According to PET-OMat-S (machine-learned potential), Zn$_3$Mn [R$\bar{3}$m] (remark: not the ground state) has a ΔE (vs. P63/mmc phase) of 94.13 meV/atom.
According to EAM (force field), AgFe [R$\bar{3}$m] has an average volume per atom of 14.9 Å^3/atom.